Simulation summary

amorphous SiO2 with 4.1 OH per 100 Å² of surface, reaction [C2H3O2]* + WF6 → F* + [C2H3O2]WF5 at a full inhibitor layer of acetic acid (bound by AcOH + OH* → C2H3O2* + H2O; 3.4 per nm²), at a gas pressure of 10 Pa, in a 1.45 nm² simulation cell
functional: transition-state theory on HSE06-D3(BJ)//r²SCAN+rVV10
remark: not checked against measurements; an unconfirmed saddle; one patch of a glass that a learned potential made; the slab has a lower form; with estimated vibrations
log10 of the net turnover frequency in s⁻¹ at 250 °C, neglecting competing reactions: -12.3
log10 of the net turnover frequency in s⁻¹ at 400 °C, neglecting competing reactions: -9.8
log10 of the net turnover frequency in s⁻¹ at 550 °C, neglecting competing reactions: -8.2

a-Si3N4 with 4.3 NH2/nm² and 4.3 NH/nm², reaction WF6 → WF5* + F* at a full inhibitor layer of acetic acid (bound by AcOH + NH2* → C2H3O2* + NH3; 4.3 per nm²), at a gas pressure of 10 Pa, in a 1.16 nm² simulation cell
functional: transition-state theory on rev-vdW-DF2//r²SCAN+rVV10
remark: not checked against measurements; its edge-sharing tetrahedra may be unusually reactive; one patch of a glass that a learned potential made; the product can fall back, so it assumes a further step that takes 1 s; the slab has a lower form; with estimated vibrations
log10 of the net turnover frequency in s⁻¹ at 250 °C, neglecting competing reactions: -7.4
log10 of the net turnover frequency in s⁻¹ at 400 °C, neglecting competing reactions: -8.5
log10 of the net turnover frequency in s⁻¹ at 550 °C, neglecting competing reactions: -9.2

clean Ru(0001), reaction hexyne → C6H9* + H* (by C-H scission; hexyne = 3-hexyne), at a gas pressure of 10 Pa, in a 1.01 nm² simulation cell
functional: transition-state theory on r²SCAN+rVV10
remark: this method missed its lab check on sticking probabilities; assumes that the H is carried off
log10 of the net turnover frequency in s⁻¹ at 150 °C, neglecting competing reactions: 4.5
log10 of the net turnover frequency in s⁻¹ at 250 °C, neglecting competing reactions: 4.4
log10 of the net turnover frequency in s⁻¹ at 350 °C, neglecting competing reactions: 4.4
log10 of the net turnover frequency in s⁻¹ at 450 °C, neglecting competing reactions: 4.3

amorphous Al2O3 with 7.2 OH per 100 Å² of surface, reaction O-H* + MoOF4 → O-MoOF3* + HF at a full inhibitor layer of bis(dimethylamino)dimethylsilane (bound by SiMe2(NMe2)2 + H* → SiC4H12N* + C2H7N; 1.8 per nm²), less one molecule per cell,, at a gas pressure of 10 Pa, in a 1.11 nm² simulation cell
functional: transition-state theory on optB88-vdW//r²SCAN+rVV10
remark: not checked against measurements; its electronic state is in doubt; one patch of a glass that a learned potential made; the slab has a lower form; with estimated vibrations
log10 of the net turnover frequency in s⁻¹ at 250 °C, neglecting competing reactions: 4.2
log10 of the net turnover frequency in s⁻¹ at 400 °C, neglecting competing reactions: 4.2
log10 of the net turnover frequency in s⁻¹ at 550 °C, neglecting competing reactions: 4.1